First-principles data

| compound | symmetry | case | theory | remark | result | experiment |
|---|---|---|---|---|---|---|
| PbSb2O6-type SrSb₂O₆ | - | -2% uniaxial deformation along [0001] | GGA-PBEsol | - | average strain perpendicular to the loading direction 0.329 % | - |
| Hf5Ga3 | P63/mcm | +2.4% biaxial strain in the (0001) plane | r²SCAN | - | εzz (z normal to the (0001) plane) -1.432 % | - |
| ilmenite-type ZnGeO3 | R-3 | - | rigid-ion Morse (force field) | - | mean atomic volume 9.7 Å3/atom | - |
| cubic Cd₃In | Pm3̄m | - | PET-OMat-S (machine-learned potential) | - | mean atomic volume 24.2 Å3/atom | - |
| hexagonal La₂MoN₂O₂ | P6̄m2 | at a pressure of 6 GPa | GGA-PBEsol | - | relative change in volume ΔV/V0 -3.395 % | - |
| trigonal Ga₂AlNAs₂ | P3m1 | - | HSEsol | - | calculated E_gap 0.00 eV | - |
| β-BeO | - | biaxially strained by -1% in the (001) plane | r²SCAN | without LO-TO splitting | highest optical phonon frequency at Γ 1002 1/cm | unstrained BeO (bromellite, P63mc): highest zone-centre phonon = 1097 cm⁻¹ (Raman) |
| tetragonal GePbCSn | P4̄m2 | - | LDA | - | mean density of states in a window of roughly ±0.2 eV centred on EF 0.111 states/eV per atom | - |
| CdZnTe2 | Pmc21 | - | GGA-PBE | without LO-TO splitting | highest optical phonon frequency at Γ 169 1/cm | - |
| TiW2NbS8 | P3m1 | +2% biaxial strain in the (0001) plane | GFN1-xTB (tight binding) | - | mean atomic volume 17.2 Å3/atom | - |
| Al4Ga3As7 | R3m | R3m order with 29% unlike pairs | GFN1-xTB (tight binding) | doubtful: it includes the strain energy of another functional's geometry | total energy with respect to the R3m configuration with 14% unlike-atom pairs -6.933 meV atom⁻¹ | - |
| tetragonal CaHg₂As₂ | I4/mmm | - | PET-OMat-S (machine-learned potential) | without LO-TO splitting | highest optical phonon frequency at Γ 269 1/cm | - |
| trigonal Hg₂Zn₂S₃Se | P3m1 | - | PET-OMAD-S (machine-learned potential) | - | mean atomic volume 22.9 Å3/atom | - |
| tetragonal CuCl | I4₁/amd | +2.4% uniaxial deformation along [100] | r2SCAN+rVV10 | - | calculated min. direct gap 1.720 eV | unstrained CuCl (F-43m): band gap = 3.4 eV (direct) |
| hexagonal TiMoS₄ | P6̄m2 | - | PET-OMat-S (machine-learned potential) | doubtful: it includes the strain energy of another functional's geometry | formation energy -0.98 eV atom⁻¹ | - |
| cubic SrTiO₃ | - | Pmmm prior to relaxation | GW (G₀W₀@LDA) | - | calculated E_gap 3.38 eV | band gap = 3.2 eV (cubic perovskite) |
| hexagonal Ta₂CrN₃ | P6̄m2 | at a pressure of 4 GPa | GGA-PBE | doubtful | mean density of states in a window of roughly ±0.2 eV centred on EF 0.439 states/eV per atom | - |
| tetragonal LaRhGe₃ | I4mm | biaxially strained by +3% in the (110) plane | GGA-PBEsol | - | mean density of states in a window of roughly ±0.2 eV centred on EF 0.311 states/eV per atom; elastic strain energy 19.17 meV atom⁻¹; average in-plane stress (tensile positive) 5.160 GPa | - |
| orthorhombic As₄S₄TeSe | Imm2 | +1.5% uniaxial deformation along [100] | rev-vdW-DF2 | - | mean atomic volume 27.3 Å3/atom | - |
| trigonal CdZn₅S₆ | P3m1 | at a pressure of 0.5 GPa | GGA-PBEsol | - | mean atomic volume 19.9 Å3/atom | - |
| ScInGaN3 | Cm | - | PBE0 | - | calculated min. direct gap 3.231 eV | - |
| orthorhombic Ti₂TaMoSe₈ | Pmm2 | biaxially strained by -1.2% in the (010) plane | LDA | - | mean density of states in a window of roughly ±0.4 eV centred on EF 0.533 states/eV per atom; elastic strain energy 3.707 meV atom⁻¹; average in-plane stress (tensile positive) -2.512 GPa | - |
| orthorhombic ordered Sn₀.₁₂₅Si₀.₃₇₅Ge₀.₅ | Amm2 | biaxially strained by -3% in the (010) plane | LDA | - | elastic strain energy 20.38 meV atom⁻¹; average in-plane stress (tensile positive) -4.081 GPa | - |
| tetragonal Cd₂VO₄ | P4₃22 | - | PBE+U | - | net magnetization 0.14 μB per atom | - |
| triclinic LiCuMn₂O₄ | P1̄ | biaxially strained by -1.2% in the (001) plane | GGA-PBE | - | mean atomic volume 11.8 Å3/atom | - |
| tetragonal Cu₃Mg₂CdSb₄ | P4̄2m | at a pressure of 8 GPa | GGA-PBE | - | mean density of states in a window of roughly ±0.2 eV centred on EF 0.330 states/eV per atom | - |
| rhombohedral ordered AlAs₀.₅P₀.₅ | R3m | biaxially strained by +0.5% in the (112̄0) plane | PBE0 | - | calculated E_gap 2.63 eV | - |
| orthorhombic Co₄Pt₂TiNiAl₈ | Imm2 | biaxially strained by +3% in the (001) plane | r²SCAN | - | mean density of states in a window of roughly ±0.4 eV centred on EF 0.481 states/eV per atom; elastic strain energy 18.09 meV atom⁻¹; average in-plane stress (tensile positive) 7.178 GPa | - |
| Cs2NaAuCl6 | I4/mmm | +1.2% biaxial strain in the (110) plane | GGA-PBE | - | electron effective mass 1.92 mₑ | - |
| NdNi4Tl2In2 | P63/mmc | - | GGA-PBE | - | a-axis length 4.518 Å; unit-cell edge length c 19.34 Å | - |
| 1T-HfS₂ | P3̄m1 | - | vdW-DF-cx | - | calculated min. direct gap 1.750 eV | - |
| HfSiC2 | R3m | - | PET-MAD-S 1.6 (machine-learned potential) | doubtful: the cell is unstable against strain in DFT | B0 159 GPa | - |